Computed values

According to MACE-MPA-0 (machine-learned potential), VTaSb2O10 in Cm, monoclinic (remark: doubtful: the cell and its end members may not have kept one structure) has an energy of mixing from TaSbO5 and VSbO5 in the Pm structure of -5.012 meV/atom.